Q: What does hybrid DFT (HSE06) give for CsBaPoF (P4/nmm)?
A: The theoretical energy band gap is 1.7 eV.

Q: What does hybrid DFT (HSE06) give for TlHgF3 (Pm-3m)?
A: The theoretical energy band gap is 3.3 eV.

Task: estimate the hybrid DFT (HSE06) result for Ti2TaO6Br (Cmcm).
Answer: theoretical energy band gap 2.0 eV

Q: What does hybrid DFT (HSE06) give for NaVWO6 (P3)?
A: The theoretical energy band gap is 4.5 eV.